Simulation summary

In the lab, S (orthorhombic, Fddd) shows a band gap of 2.6 eV. When rhombohedral S is calculated with rev-vdW-DF2, the calculated band gap is 1.73 eV.
We ran TASK on MgMnSe2 (space group P-4m2) (+2% biaxial strain in the (001) plane) and found that its calculated band gap is 2.80 eV.
When Sc$_{6}$AsN$_{5}$ (space group P31m) is calculated with PBEsol0, the volume is 15.5 Å³/atom.
We ran DFT (LDA) on C14H12N2S4 (space group P-1) (remark: doubtful: it includes the strain energy of another functional's geometry) and found that its formation energy is 0.03 eV/atom.